Calculated properties

r2SCAN+rVV10 predicts that the ligand transfer F* + Al(CH3)3 → CH3* + AlF(CH3)2, which hands CH3 to a top Al atom (originally bonded to 2 O and 2 F; already with 1 CH3 in place of as many F) on fluorinated (0001)-oriented alpha-phase Al2O3, fluorine areal density 10.2×10¹⁴ cm⁻² (1.37 nm² surface cell) (remark: not checked against measurements; the ligand ends on another atom; the starting surface has a lower form) has a ΔE_r from the lowest-energy bound state found to the separated products of 1.96 eV.
optB88-vdW//rev-vdW-DF2 gives Al–ligand bond cleavage on Al-terminated NiAl(100) (Al(CH3CH(CH2)CH3)F* → AlF* + CH3CH(CH2)CH3*) (remark: this method puts whole depositions too far uphill) a reaction energy E_rxn, non-interacting separate adsorbates of -0.38 eV.
rev-vdW-DF2 gives SiH3Cl* → SiH3* + Cl* on I-precovered, Si-terminated NbSi2(10-12) (5.2 I/nm²) (surface cell area 1.53 nm²) (remark: not checked against measurements; the layer rearranges into a higher form than its reference, and a lower one may exist; an adsorbed state may be short-lived) a reaction energy E_rxn, non-interacting separate adsorbates of -0.73 eV.
rev-vdW-DF2//r2SCAN+rVV10 predicts that the reaction SiH2CH3* + H* → SiH2* + CH4(g) (elimination from an adsorbed fragment; the group's CH3 leaves with the other site's H) at neighbouring atoms of two dimers in one row (Ge-SiH2CH3 and Ge-H) on otherwise H-covered Ge(001) with a (2×1) reconstruction (2.56 nm² surface cell) (remark: not checked against measurements; a state with two lone dangling bonds may have a lower, spin-polarized form; its electronic state is in doubt; other bonds change too; the path's product lies well above the lowest) has a reaction energy ΔE_r to the isolated products of 1.25 eV and an energy of desorption of the gaseous product of 0.32 eV.
rev-vdW-DF2//r2SCAN+rVV10 gives the etch step (*O)SiF3 + HF(g) + NH3(g) → *OH + NH3(g) + SiF4(g) (HF breaking the last Si-O back bond, with NH3 as the proton's relay; once the site has reacted with 2 HF) on OH-terminated α-cristobalite SiO2(101) (4.9 single silanols/nm²) (1.63 nm² surface cell) (remark: not checked against measurements) a ΔE_r from isolated reactants to desorbed products of -0.19 eV, a ΔE_rxn (separated reactants → adsorbed products, before desorption) of -0.95 eV and a combined desorption energy of the two gas-phase products of 0.76 eV.
optB88-vdW//rev-vdW-DF2 predicts that the reaction Ni(Me-amd)2* + O* → Ni(Me-amd)* + CH3NC(CH3)(O)NCH3* on Ni(111) (Me-amd: N,N'-dimethylacetamidinate) (remark: this method puts whole depositions too far uphill) has a reaction energy E_rxn, non-interacting separate adsorbates of 1.47 eV.
RPBE//r2SCAN+rVV10 gives the etch step (*N)2(*NH)SiF + HF(g) + NH3(g) → (*N)(*NH)SiF2 + *NH + NH3(g) (HF breaking the Si-N back bond (to *N), with NH3 as the proton's relay) on non-crystalline Si3N4 with surface concentrations [NH2] = 4.3 nm⁻² and [NH] = 4.3 nm⁻² (site: Si, initial bonds: F 1.61 Å, N 1.70 Å, N 1.78 Å, N 1.82 Å, bond broken: 1.78 Å, cell area: 1.16 nm²) (remark: not checked against measurements; its edge-sharing tetrahedra may be unusually reactive; one patch of a glass that a learned potential made; one site of one small amorphous model; other bonds change too; the surface is metastable, as it has a lower form) a relative energy of the separated products (separated reactants = 0) of -0.70 eV and a ΔE (separated reactants → adsorbed products) of -0.56 eV.
r2SCAN on r2SCAN+rVV10 geometries predicts that the reaction Si-N + CH3OH → Si-OCH3 + H-N of one molecule with one Si-N bond in amorphous SiBCN with 8% H (modelled as Si28B24N54C8H10) (lowest found in a search over such bonds) (remark: the same calculation in r2SCAN+rVV10 missed its lab check on reaction energies; the glass is a bond-switching model; this glass's gap and easiest reactions may be those of defects) has a reaction energy relative to the gas-phase molecule and the pristine glass (negative = exothermic) of -1.87 eV.